Calculated properties

## surface reaction CHNH_ads → HCN_ads + H_ads on single-crystal Ir(111)
r2SCAN+rVV10//rev-vdW-DF2 results
remark: the same calculation in rev-vdW-DF2 missed its lab check
activation barrier from the adsorbed reactant: 1.40 eV